Calculated properties

Calculations on CaLaMgNbO6 [Cm] with DFT (r2SCAN) yield a highest e31,f under substrate clamping of 1.63 C/m².

With DFT (r2SCAN), we obtain for AgReO4 [I41/a] a nearest-neighbour Re–O distance of 1.74 Å and a nearest-neighbour Ag–O distance of 2.51 Å.